crystal  symmetry  case  method  remark  result
ordered WS1.5Se0.5  Pc, No. 7  sheet, 2L  vdW-DF3-opt2  doubtful  electron affinity 3.73 eV
LiO2Cl  P42/ncm, No. 138  sheet, layer number N = 1  r2SCAN  -  ionization energy 5.35 eV
TiNbSi4  C2/m  (001) surface, 7.2 Å film  r2SCAN  -  mean distance to the nearest neighbour 2.457 Å; distance between the film's outermost nuclei 5.599 Å; shortest distance between two atoms 2.318 Å
PdSO4  C2/c, No. 15  H_O (site 2 of 2), 1-in-32 replacement  r2SCAN  -  computed gap between filled and empty levels 0.873 eV
CdZn3Se2Te2  P3m1  -  SevenNet-0 (machine-learned potential)  -  shear modulus (Hill average) 15.17 GPa; Young's modulus (Hill average) 40.82 GPa; elastic constant C11 62.65 GPa; elastic constant C12 35.53 GPa; elastic constant C13 30.63 GPa; elastic constant C33 79.53 GPa
CsLiCu2Br4  I222, No. 23  (001)-oriented surface, 13.5 Å slab  PBEsol  -  ionization energy 5.40 eV
Ga3AlP2NAs  Pm, No. 6  -  r2SCAN  -  transverse speed of sound in a polycrystal 3.599 km/s; elastic Debye temperature 450.9 K
CsSrSbBr6  P312, No. 149  (11-20)-oriented surface, 11.4 Å slab  r2SCAN  -  mean distance to the nearest neighbour 2.873 Å; distance between the film's outermost nuclei 10.44 Å; shortest distance between two atoms 2.599 Å
CsRbTlBi  Imm2, No. 44  (010)-oriented surface, 15.7 Å slab  HISS  -  computed band gap 0.36 eV
In3Al3P5Sb  Cm, No. 8  Sb_In^{×} (site 1 of 3), supercell size: 36 atoms  r2SCAN  -  computed widest gap near the Fermi level 0.830 eV; computed gap between filled and empty levels 0.830 eV
GeS  -  sheet  r2SCAN  -  lattice constant a 3.457 Å; height between the outermost atoms 1.339 Å
ordered In0.5Al0.5Se  R3m, No. 160  (11-20)-oriented surface, 7.4 Å slab  PBEsol  -  mean distance to the nearest neighbour 2.566 Å; distance between the film's outermost nuclei 6.838 Å; shortest distance between two atoms 2.408 Å
ScInF4  P-1, No. 2  Ga_Sc, 1-in-6 replacement  LDA  doubtful: it includes the strain energy of another functional's geometry  substitution energy 5.38 eV
Pt5Sn  C2/m, No. 12  (100)-oriented surface, 12.5 Å slab  r2SCAN  -  density of states within about 0.2 eV of the Fermi level 0.850 states/eV per atom
Au9CuIn2  P4/mmm, No. 123  Ag_Au (site 4 of 4), 1-in-18 replacement  MACE-MPA-0 (machine-learned potential)  -  substitution energy -0.04 eV
K2AlH5  P4/mmm, No. 123  V_H^{×} (2-fold site), supercell size: 32 atoms  HSE06  -  computed widest gap near the Fermi level 1.207 eV; computed gap between filled and empty levels 0.766 eV; net spin moment of the cell 1 μB; largest spin moment on one atom 0.023 μB
TaRhCoZn  I-4m2  -  r²SCAN-L  -  computed band gap 0.00 eV
Ba2CN2BrI  Cm  neutral Br vacancy, 28-atom cell  GW (G0W0@r²SCAN)  -  computed widest gap near the Fermi level 3.067 eV; computed gap between filled and empty levels 1.564 eV
La3ZnAlS7  P63  Ca substituting for La, 1 in 12  vdW-DF-cx  doubtful: it includes the strain energy of another functional's geometry  substitution energy 2.11 eV
Fe6Ga2Al  C2/m  -  PBEsol  -  bulk modulus 168 GPa
Pb4SSe3  Imm2  neutral Se vacancy (site 1 of 2), 32-atom cell, from the pure elements  PBEsol  -  defect formation energy 2.18 eV
rhombohedral BaBiO3  -  Au_Bi (site 2 of 2), 1-in-6 replacement  r2SCAN  -  lattice constant a 6.130 Å; lattice constant c 14.89 Å; mean distance from the doped site to its 6 nearest neighbours 2.061 Å; change in volume per atom -2.578 %
Rb2LiAsO4  P21, No. 4  Ba_Rb (7-fold site), 1-in-8 replacement  HSE06  -  substitution energy -0.03 eV
LiO  P42/mnm  Na substituting for Li, 1 in 16  HSE06  -  lattice constant a 4.786 Å; lattice constant c 3.471 Å; mean distance from the doped site to its 4 nearest neighbours 2.167 Å; change in volume per atom 2.571 %